Simulation summary

(11-20)-oriented ZnSiN2 surface (P3m1), t_film = 4.6 Å / PW91 / E_vac − E_VBM: 5.60 eV
GeSb2Se4 (R3m), 2D sheet, number of layers: 1 / LDA (remark: doubtful) / E_vac − E_VBM: 5.62 eV
Ge2Sb4SeTe7 (Cm), 2D sheet, number of layers: 2 / r2SCAN+rVV10 (remark: doubtful) / E_vac − E_VBM: 4.26 eV
ZrSe2, sheet / GGA-PBEsol / E_vac − E_VBM: 5.69 eV
(010)-oriented Ga2GeSiO7 surface (Cm), t_film = 4.1 Å / GGA-PBE / E_vac − E_VBM: 6.13 eV
cesium palladium platinum selenide Cs2PdPt2Se4 (Fmmm), (110) facet, t_film = 5.7 Å / GGA-PBEsol (remark: doubtful: the cells may differ in a second way, such as a distortion that only some of them made, so their differences needn't come from the stated change) / E_vac − E_VBM: 3.54 eV
aluminum antimonide AlSb, (110) facet, t_film = 13.2 Å / r²SCAN / E_vac − E_VBM: 5.08 eV [measured: ionisation energy 5.15 eV (single crystal, (110) face, photoelectric threshold)]
indium fluoride InF3 (R-3c), (11-20) facet, t_film = 5.4 Å / r2SCAN+D4 / E_vac − E_VBM: 10.14 eV
β-Ge3N4 (P63/m), (0001) surface, 4.7 Å film / GGA-PBE / E_vac − E_VBM: 6.11 eV
GaAl2AsSb2 (P3m1), (11-20) surface, 4.3 Å film / HSE06@PBE / E_vac − E_VBM: 5.52 eV
GeSb2Se2Te2 (R3m), 2D sheet, number of layers: 2 / vdW-DF-C09 (remark: doubtful) / E_vac − E_VBM: 4.85 eV
Pb2STe (P3m1), (11-20) surface, 6.5 Å film / GGA-PBE / E_vac − E_VBM: 4.55 eV
zinc telluride ZnTe, slab model of the (10-10) surface, slab thickness of about 11 Å / WC / E_vac − E_VBM: 5.13 eV
H2NiO2 (P-3m1), sheet, 1 layer / r2SCAN+rVV10 / E_vac − E_VBM: 2.82 eV
lead tin telluride PbSn4Te5 (I4/mmm), (110) facet, t_film = 6.4 Å / SCAN / E_vac − E_VBM: 4.09 eV
Sn2Pt2Se5S3, 2D sheet / HSE06@PBE (remark: doubtful: the reference from which the result counts may be unsound) / E_vac − E_VBM: 5.81 eV
(11-20)-oriented InGaAsSb surface (P3m1), t_film = 6.4 Å / GGA-PBEsol / E_vac − E_VBM: 5.05 eV
ordered W0.5Mo0.5O2, 2D sheet / GGA-PBE / E_vac − E_VBM: 6.48 eV
ScHO2 (Cmc21), 2D sheet, number of layers: 2 / HSEsol / E_vac − E_VBM: 6.44 eV
(11-20)-oriented CuPt-ordered InAs0.5Sb0.5 surface, t_film = 8.9 Å / r²SCAN / E_vac − E_VBM: 4.95 eV
thallium lead iodide TlPbI3 (Cmcm), (110) facet, t_film = 8.7 Å / HSE03 / E_vac − E_VBM: 6.38 eV
wurtzite BP (P63mc), (10-10) surface, 13.8 Å film / HSE06@PBE / E_vac − E_VBM: 5.31 eV
ordered In0.5Ga0.5Se, 2D sheet / r²SCAN (remark: doubtful) / E_vac − E_VBM: 6.28 eV
SnGeTe2 (Cm), (010) surface, 4.3 Å film / HSE / E_vac − E_VBM: 4.61 eV